DFT results

Q: What does RPBE give for cobalt at the Σ27 (115)[1-10] symmetric tilt boundary in face-centered cubic copper (one solute per 1.00 nm² of boundary area) (remark: only its sign in r2SCAN was checked against measurements)?
A: The solute-induced change in the work of separation per solute atom in the Rice-Wang model, lowest-energy site on either fracture surface (negative = embrittling) is -0.08 eV.

Q: What does r²SCAN give for Ti at the Σ9 symmetric tilt boundary with GB plane (221) and tilt axis [1-10] in bcc Mo (one solute per 0.89 nm² of boundary area) (remark: only its sign was checked against measurements)?
A: The solute-induced change in the work of separation per solute atom in the Rice-Wang model, lowest-energy site on either fracture surface (negative = embrittling) is 0.11 eV and the solute-induced change in work of separation, with the solute at its most stable site on either fracture surface is 0.02 J m-2.

Task: estimate the RPBE result for P on the Cu site at the (112)[1-10] symmetric tilt grain boundary in θ-CuAl2 (one solute per 0.83 nm² of boundary area) (remark: not checked against measurements; the fracture surfaces are metastable).
Answer: solute-induced change in the work of separation per solute atom in the Rice-Wang model, lowest-energy site on either fracture surface (negative = embrittling) -1.33 eV

Q: What does PBEsol give for Zn at the Σ7 symmetric tilt grain boundary with [0001] tilt axis and (21-30) boundary plane in hcp Ru (one solute per 0.61 nm² of boundary area) (remark: only its sign in r2SCAN was checked against measurements; the host has moments that may be an artifact)?
A: The solute-induced change in the work of separation per solute atom in the Rice-Wang model, lowest-energy site on either fracture surface (negative = embrittling) is -1.20 eV.

Q: What does r²SCAN give for O in an interstitial site at the (10-12) twin boundary of WC-structured TaN (one solute per 0.69 nm² of boundary area) (remark: not checked against measurements)?
A: The free-surface minus interface segregation energy per solute atom (Rice-Wang, negative = embrittling), with the solute at its as-cleaved surface site is -2.05 eV, the Δ(2γ_int), solute left at its as-cleaved site is -0.48 J m-2 and the segregation energy to the free surface from an interstitial site in bulk TaN, solute left where cleavage leaves it (negative if bound) is -5.36 eV.

Q: What does PBEsol give for interstitial N at the Σ5 (310)[001] symmetric tilt grain boundary in CsCl-type RhAl (one solute atom per 0.84 nm²) (remark: not checked against measurements)?
A: The free-surface minus interface segregation energy per solute atom (Rice-Wang, negative = embrittling), with the solute at its as-cleaved surface site is 0.53 eV.

Task: estimate the r²SCAN result for an B interstitial located at the Sigma 9 (221)[1-10] symmetric tilt boundary in RuAl of CsCl type (one solute per 0.80 nm² of boundary area) (remark: not checked against measurements).
Answer: solute-induced change in the work of separation per solute atom in the Rice-Wang model, lowest-energy site on either fracture surface (negative = embrittling) 0.21 eV, solute-induced change in work of separation, with the solute at its most stable site on either fracture surface 0.04 J m-2 and surface binding energy of the solute with respect to an interstitial site in bulk RuAl, most stable site on either fracture surface, negative for binding -1.57 eV

Task: estimate the r²SCAN result for Ti in the Σ5 (001) twist grain boundary of FCC Rh (one solute per 0.72 nm² of boundary area) (remark: only its sign was checked against measurements).
Answer: solute-induced change in the work of separation per solute atom in the Rice-Wang model, lowest-energy site on either fracture surface (negative = embrittling) -0.20 eV and solute-induced change in work of separation, with the solute at its most stable site on either fracture surface -0.04 J m-2

Task: estimate the r²SCAN result for Ta segregated to the coincidence interface between Ru(0001) and TiN(001) (one impurity atom per 1.01 nm², near-coincidence match of 16:11 surface cells, in-plane rotation 4.3°, misfit accommodated by straining TiN 3.1% and -0.2%) (remark: this method missed its lab check; an idealized interface, with no sites tried inside the TiN).
Answer: effect of solute on work of separation, per solute atom, Rice-Wang (positive = cohesion-enhancing, negative = embrittling), Ru-side fracture surface carrying the solute 0.09 eV and change in work of separation per unit area (solute on the Ru fracture surface) 0.01 J m-2

Task: estimate the RPBE result for C_Si at the Σ3 (112)[1-10] STGB in fluorite-structured CoSi2 (one solute per 1.04 nm² of boundary area) (remark: not checked against measurements; the fracture surfaces are metastable).
Answer: solute-induced change in the work of separation per solute atom in the Rice-Wang model, lowest-energy site on either fracture surface (negative = embrittling) -1.40 eV

Q: What does PBEsol give for Co at the Ir(111)/α-quartz SiO2(0001) coincidence interface with O-terminated SiO2 (one impurity atom per 0.83 nm², near-coincidence match of 13:4 surface cells, in-plane rotation 13.9°, misfit accommodated by straining SiO2 -0.4% and -0.4%) (remark: the same calculation in r2SCAN missed its lab check; an idealized interface, with no sites tried inside the SiO2; the partner has distorted; the fracture surfaces are metastable; the bare oxygen-rich face may have a lower form)?
A: The effect of solute on work of separation, per solute atom, Rice-Wang (positive = cohesion-enhancing, negative = embrittling), Ir-side fracture surface carrying the solute is -0.05 eV.

Task: estimate the PBEsol result for substitutional Cl on the Al site at the Σ5 (210)[001] symmetric tilt grain boundary in L1₂-ordered Al3Sc (one segregated atom for every 1.12 nm² of boundary) (remark: not checked against measurements).
Answer: free-surface minus interface segregation energy per solute atom (Rice-Wang, negative = embrittling), with the solute at its as-cleaved surface site -1.64 eV